First-principles data

Formula	Space group	Method	Remark	Mixing energy relative to PdGaO2 and PdAlO2 in the R-3m structure [meV atom⁻¹]
monoclinic Pd3Al2GaO6	#12	RPA@r²SCAN	-	-11.22
monoclinic Pd3AlGa2O6	#12	vdW-DF-cx	doubtful: it includes the strain energy of another functional's geometry	4.055